tetragonal Co$_{2}$Fe$_{4}$MnPd [No. 131] by r2SCAN -> mean density of states in a window of roughly ±0.4 eV centred on E$_{F}$ 0.655 states/eV per atom, spin polarisation of the electronic states near the Fermi level -58.22 %, maximum site-projected spin moment 3.384 μ_B, energy per atom referenced to the I4/mmm atomic arrangement -8.880 meV/atom
orthorhombic CN$_{2}$O$_{3}$Ti$_{12}$ [No. 35], under an applied pressure of 2.5 GPa by PBEsol -> mean density of states in a window of roughly ±0.4 eV centred on E$_{F}$ 0.535 states/eV per atom
orthorhombic NbPdSi [No. 62], biaxially strained by -1.2% in the (010) plane by r2SCAN (remark: doubtful: the average over energy may be far from the value at the Fermi level itself, and can even change the other way) -> mean density of states in a window of roughly ±0.4 eV centred on E$_{F}$ 0.529 states/eV per atom
La2RhIn8 [P4/mmm] by r²SCAN+rVV10 -> mean density of states in a window of roughly ±0.4 eV centred on E$_{F}$ 0.395 states/eV per atom
tetragonal Se$_{4}$SnTi [No. 112], under an applied pressure of 1.5 GPa by r2SCAN -> mean density of states in a window of roughly ±0.4 eV centred on E$_{F}$ 0.168 states/eV per atom
monoclinic PdPtSi$_{4}$V$_{6}$ [No. 6] by HSE06 -> mean density of states in a window of roughly ±0.4 eV centred on E$_{F}$ 0.426 states/eV per atom
Al6PSb5 [Pmmm] by HSE06 -> mean density of states in a window of roughly ±0.4 eV centred on E$_{F}$ 0.395 states/eV per atom
trigonal Cu$_{5}$MgS$_{5}$Se [No. 156] by LDA -> mean density of states in a window of roughly ±0.4 eV centred on E$_{F}$ 0.671 states/eV per atom
tetragonal Cu$_{9}$GeHg$_{2}$ [No. 123] by LDA -> mean density of states in a window of roughly ±0.4 eV centred on E$_{F}$ 0.279 states/eV per atom
orthorhombic Ge$_{2}$HgNi$_{8}$Zn$_{5}$ [No. 65] by r2SCAN -> mean density of states in a window of roughly ±0.4 eV centred on E$_{F}$ 0.477 states/eV per atom
trigonal C$_{4}$MoSi$_{2}$Zr [No. 156], P3m1 ordered phase, 40% dissimilar pairs by mBEEF (remark: doubtful: the average over energy may be far from the value at the Fermi level itself, and can even change the other way) -> mean density of states in a window of roughly ±0.4 eV centred on E$_{F}$ 0.343 states/eV per atom
tetragonal Au$_{6}$NbTaZn$_{4}$ [No. 123], under an applied pressure of 15 GPa by OFR2 -> mean density of states in a window of roughly ±0.4 eV centred on E$_{F}$ 0.395 states/eV per atom
monoclinic ordered Si$_{1.5}$Ge$_{0.5}$C [No. 8] by r2SCAN -> mean density of states in a window of roughly ±0.4 eV centred on E$_{F}$ 0.127 states/eV per atom
tetragonal Cu$_{4}$HfIn$_{4}$Pd$_{4}$Ti$_{2}$Zr [No. 121] by TASK -> mean density of states in a window of roughly ±0.4 eV centred on E$_{F}$ 0.417 states/eV per atom
CoPt2Ni3Si6 [P4mm] by PBEsol -> mean density of states in a window of roughly ±0.4 eV centred on E$_{F}$ 0.298 states/eV per atom
rhombohedral As$_{4}$Ga$_{7}$N$_{3}$ [No. 160] by r²SCAN+SOC -> mean density of states in a window of roughly ±0.4 eV centred on E$_{F}$ 0.056 states/eV per atom
orthorhombic FeIr$_{3}$ [No. 63] by HSE06 -> mean density of states in a window of roughly ±0.4 eV centred on E$_{F}$ 0.492 states/eV per atom, maximum site-projected spin moment 3.562 μ_B
monoclinic CoNb$_{2}$Ru$_{5}$Ta$_{2}$ [No. 8], Cm ordered phase, 60% dissimilar pairs by PBEsol (remark: doubtful: it relaxed to a cell whose proportions differ from the given one's by over 8%) -> mean density of states in a window of roughly ±0.4 eV centred on E$_{F}$ 0.646 states/eV per atom, E − E(Cm order, 80% unlike pairs) -0.041 meV/atom
monoclinic B$_{4}$Fe$_{3}$Mn [No. 15] by MS-B86bl -> mean density of states in a window of roughly ±0.4 eV centred on E$_{F}$ 0.503 states/eV per atom, spin polarisation of the electronic states near the Fermi level -31.43 %, maximum site-projected spin moment 2.138 μ_B
MnFe8Pt2Pd [Amm2], +6.75% shear strain between [001] and [010] by EV93 (remark: not the ground state; doubtful: the cells may differ in a second way, such as a distortion that only some of them made, so their differences needn't come from the stated change) -> mean density of states in a window of roughly ±0.4 eV centred on E$_{F}$ 0.876 states/eV per atom
trigonal Re$_{2}$Se$_{5}$Sn$_{2}$Te$_{3}$ [No. 156], under an applied pressure of 6 GPa by rev-vdW-DF2 (remark: doubtful: the average over energy may be far from the value at the Fermi level itself, and can even change the other way) -> mean density of states in a window of roughly ±0.4 eV centred on E$_{F}$ 0.627 states/eV per atom
BaNi4O8 [R-3m] by PBEsol+SOC -> mean density of states in a window of roughly ±0.4 eV centred on E$_{F}$ 0.606 states/eV per atom, maximum site-projected spin moment 1.068 μ_B, largest orbital moment magnitude on any atom 0.081 μ_B
monoclinic Fe$_{2}$GeMn$_{2}$Sc$_{4}$Si$_{3}$ [No. 6], biaxially strained by -1.5% in the (010) plane by r2SCAN -> mean density of states in a window of roughly ±0.4 eV centred on E$_{F}$ 0.659 states/eV per atom, spin polarisation of the electronic states near the Fermi level -15.27 %, maximum site-projected spin moment 3.467 μ_B, E$_{strain}$ 3.809 meV/atom, average in-plane stress (tensile positive) -2.665 GPa
tetragonal As$_{2}$Ba$_{2}$MnO$_{2}$Zn$_{2}$ [No. 139], treated as non-magnetic by WC -> mean density of states in a window of roughly ±0.4 eV centred on E$_{F}$ 0.575 states/eV per atom
orthorhombic indium(I) selenide [No. 58] by revTPSS -> mean density of states in a window of roughly ±0.4 eV centred on E$_{F}$ 0.309 states/eV per atom
triclinic C$_{20}$H$_{20}$F$_{6}$O$_{4}$PS$_{12}$ [No. 2], under an applied pressure of 0.5 GPa by rVV10 -> mean density of states in a window of roughly ±0.4 eV centred on E$_{F}$ 0.066 states/eV per atom
Pd2NdSrAs2 [Imm2] by HISS -> mean density of states in a window of roughly ±0.4 eV centred on E$_{F}$ 0.215 states/eV per atom, spin polarisation of the electronic states near the Fermi level 1.63 %, maximum site-projected spin moment 3.030 μ_B
monoclinic Al$_{2}$O$_{7}$W$_{2}$ [No. 12], same cell size and shape as Al$_{2}$Hf$_{2}$O$_{7}$ by AM05+U -> mean density of states in a window of roughly ±0.4 eV centred on E$_{F}$ 0.543 states/eV per atom
NiAgSn6 [R-3] by PBEsol -> mean density of states in a window of roughly ±0.4 eV centred on E$_{F}$ 0.424 states/eV per atom
Pt4Ag2InGa [P4/mmm], -1% biaxial strain in the (001) plane by PBEsol -> mean density of states in a window of roughly ±0.4 eV centred on E$_{F}$ 0.285 states/eV per atom, E$_{strain}$ 2.025 meV/atom, average in-plane stress (tensile positive) -1.827 GPa
orthorhombic AlNiPdSiSr [No. 28], same cell size and shape as SrNiPdGaSi by PBEsol -> mean density of states in a window of roughly ±0.4 eV centred on E$_{F}$ 0.621 states/eV per atom
CrAg3Te4 [Ima2] by mBEEF -> mean density of states in a window of roughly ±0.4 eV centred on E$_{F}$ 0.585 states/eV per atom, spin polarisation of the electronic states near the Fermi level 29.59 %, maximum site-projected spin moment 3.424 μ_B